DFT results

PET-OMAD-S (machine-learned potential) predicts that PtAgZn2 intermetallic (Fm-3m) has an enthalpy of formation of -0.3 eV atom⁻¹.